First-principles data

Compound	System	Functional	Remark	Magnitude of ΔE between the domains on either side of the wall [eV]
substitutional Mg_Hf defect at the (100) 180° domain wall of Pca2_1 Hf0.5Zr0.5O2	with the tetragonal pattern reversed and the polar layers in register, cations ordered in planes that alternate along c, charge -2, defect at (0, 0, 0) of the non-polar parent's cell, one defect per 51 Å² of wall	PBEsol on r²SCAN+rVV10 geometries	not checked against measurements; uncorrected for its images' field, which can attract the wall	0.009